Computed values

monoclinic Ti2Hf3N5 in C2/m, (100) in-plane biaxial strain of +0.75% by PET-OMAD-S (machine-learned potential) -> strain energy 1.785 meV per atom, mean in-plane stress (negative in compression) 3.550 GPa
In6P3As2Sb in P3m1, -0.5% biaxial strain in the (0001) plane by GGA-PBEsol -> strain energy 0.512 meV per atom, mean in-plane stress (negative in compression) -0.591 GPa
PtNi3Si4 in Pmc21, +3% biaxial strain in the (001) plane by PET-MAD-S 1.6 (machine-learned potential) -> strain energy 14.27 meV per atom, mean in-plane stress (negative in compression) 5.706 GPa
rhombohedral CoPdOSe in R3m, under uniaxial strain of -1.5% in the [0001] direction by CHGNet 0.3.0 (machine-learned potential) -> strain energy 1.584 meV per atom, stress along the uniaxial loading direction (positive for tension) -2.274 GPa
monoclinic Ti3NbO8 in C2/m, (001) in-plane biaxial strain of -1.2% by PET-OMat-S (machine-learned potential) -> strain energy 3.011 meV per atom, mean in-plane stress (negative in compression) -3.587 GPa
rhombohedral Cd5S4Te in R3m, under uniaxial strain of -0.75% in the [0001] direction by Stillinger-Weber (force field) -> strain energy 0.453 meV per atom, stress along the uniaxial loading direction (positive for tension) -0.728 GPa
wurtzite SiC, +2.4% [1-100] uniaxial strain, lateral dimensions fixed by GGA-PBEsol -> strain energy 9.014 meV per atom, stress along the uniaxial loading direction (positive for tension) 11.52 GPa
orthorhombic SiGe7 in Pmm2, (100) biaxial strain, ε_∥ = +2%, ε_⊥ = 0 by GFN1-xTB (tight binding) -> strain energy 8.488 meV per atom, mean in-plane stress (negative in compression) 2.724 GPa
orthorhombic Zr4CN3 in Cmmm, +2% [001] uniaxial strain, lateral dimensions fixed by PET-OMAD-S (machine-learned potential) -> strain energy 5.876 meV per atom, stress along the uniaxial loading direction (positive for tension) 7.835 GPa
tetragonal Cu3YBa2O8 in P4/mmm, (001) in-plane biaxial strain of +2% by PET-OMat-S (machine-learned potential) -> strain energy 8.692 meV per atom, mean in-plane stress (negative in compression) 5.262 GPa
monoclinic PdPtIr2Si4 in Pm, (001) in-plane biaxial strain of -3.6% by PET-MAD-S 1.6 (machine-learned potential) -> strain energy 42.73 meV per atom, mean in-plane stress (negative in compression) -13.79 GPa
CaCl2, 2D slab, both in-plane lattice constants changed by -1.2% by r²SCAN -> strain energy 1.946 meV per atom, mean in-plane stress (σ_xx + σ_yy)/2 (negative in compression) -0.408 N/m
monoclinic SnSSe in P2/m, under uniaxial strain of +1% in the [001] direction by SevenNet-l3i5+D3(BJ) (machine-learned potential) -> strain energy 0.584 meV per atom, stress along the uniaxial loading direction (positive for tension) 0.759 GPa
monoclinic VWO4 in P21/c, (010) in-plane biaxial strain of +0.8% by PET-OMat-S (machine-learned potential) -> strain energy 1.196 meV per atom, mean in-plane stress (negative in compression) 2.122 GPa
monoclinic Al6P2As3Sb in Cm, under uniaxial strain of +0.8% in the [001] direction by PET-MAD-S 1.6 (machine-learned potential) -> strain energy 0.639 meV per atom, stress along the uniaxial loading direction (positive for tension) 1.096 GPa
Cd4TeS3 in P-43m, +0.8% uniaxial strain along [111] by Stillinger-Weber (force field) -> strain energy 0.501 meV per atom, stress along the uniaxial loading direction (positive for tension) 0.752 GPa
orthorhombic PtGe2 in Pnnm, under +3% shear between [010] and [100] by PET-OMat-S (machine-learned potential) -> strain energy 3.489 meV per atom, τ 1.935 GPa
monoclinic Ge4SSe3 in Pm, (001) in-plane biaxial strain of -2.4% by rev-vdW-DF2 -> strain energy 9.017 meV per atom, mean in-plane stress (negative in compression) -2.707 GPa
trigonal SnInAg2 in P3m1, (0001) in-plane biaxial strain of -1.6% by PET-MAD-S 1.6 (machine-learned potential) -> strain energy 2.867 meV per atom, mean in-plane stress (negative in compression) -1.373 GPa
orthorhombic NiCoB2 in Amm2, (001) biaxial strain, ε_∥ = +3%, ε_⊥ = 0 by PET-MAD-S 1.6 (machine-learned potential) -> strain energy 22.14 meV per atom, mean in-plane stress (negative in compression) 14.38 GPa
trigonal TiSi2C3 in P3m1, (0001) in-plane biaxial strain of -1.5% by PET-OMat-S (machine-learned potential) -> strain energy 6.989 meV per atom, mean in-plane stress (negative in compression) -6.811 GPa
orthorhombic Cu2Ni3Co3 in Pmm2, (100) in-plane biaxial strain of +2% by PET-OMat-S (machine-learned potential) -> strain energy 9.184 meV per atom, mean in-plane stress (negative in compression) 6.486 GPa
TiSn2SSe5 in P3m1, -1.5% uniaxial strain along [11-20] by DFT-LDA -> strain energy 1.542 meV per atom, stress along the uniaxial loading direction (positive for tension) -1.557 GPa
hexagonal Ir6LaLuB4 in P6/mmm, under uniaxial strain of +1.5% in the [0001] direction by GGA-PBE (remark: doubtful) -> strain energy 2.427 meV per atom
monoclinic B8N7P in Cm, under uniaxial strain of +1.6% in the [100] direction by GFN1-xTB (tight binding) -> strain energy 3.899 meV per atom, stress along the uniaxial loading direction (positive for tension) 11.65 GPa
lonsdaleite Si, (10-10) in-plane biaxial strain of -0.5% by spline MEAM (force field) -> strain energy 0.654 meV per atom, mean in-plane stress (negative in compression) -1.039 GPa
tetragonal ZnHgBa2O4 in P4/mmm, (001) in-plane biaxial strain of +1% by GGA-PBE -> strain energy 1.523 meV per atom, mean in-plane stress (negative in compression) 1.393 GPa
monoclinic CdCa5O6 in Cm, under uniaxial strain of -0.75% in the [100] direction by PET-OMAD-S (machine-learned potential) -> strain energy 0.335 meV per atom, stress along the uniaxial loading direction (positive for tension) -0.893 GPa
monoclinic Al4Ga4N5P3 in Pm, -2.25% [001] uniaxial strain, lateral dimensions fixed by MACE-MPA-0 (machine-learned potential) -> strain energy 5.250 meV per atom, stress along the uniaxial loading direction (positive for tension) -5.352 GPa
orthorhombic B4P2AsSb in Pmm2, under uniaxial strain of -1% in the [001] direction by GGA-PBEsol -> strain energy 1.068 meV per atom, stress along the uniaxial loading direction (positive for tension) -2.470 GPa
tetragonal ZrHfO4 in P-4m2, under +2.25% shear between [110] and [001] by SevenNet-0+D3(BJ) (machine-learned potential) -> strain energy 0.229 meV per atom, τ 0.330 GPa
orthorhombic Zn2CdCaO4 in Amm2, (010) in-plane biaxial strain of +1.5% by PET-OMat-S+D3(BJ) (machine-learned potential) -> strain energy 3.313 meV per atom, mean in-plane stress (negative in compression) 2.374 GPa